DFT results

crystal & symmetry & case & theory & DOS within ~0.4 eV of E$_{F}$ [states/eV per atom] \\
\hline
AgCuAl2 & P3m1 & In substituting for Al (next to 3 Ag and 9 Al), 1 in 18 & HSE06 hybrid DFT & 0.249 \\
Ti$_{2}$NbB$_{4}$ & Immm, orthorhombic & substitutional tantalum impurity at the niobium site (Ta$_{Nb}$), 1 in 5 & DFT-LDA & 0.327 \\
Ti$_{2}$NbTa$_{2}$C$_{5}$ & R$\bar{3}$m, rhombohedral & substitutional magnesium impurity at the titanium site (Mg$_{Ti}$), 1 in 8 & HSE06 hybrid DFT & 0.215 \\
In$_{6}$N$_{3}$PAs$_{2}$ & P3m1, trigonal & substitutional magnesium impurity at the indium site (Mg$_{In}$) (site 1 of 6), 1 in 18 & GGA-PBEsol & 0.161 \\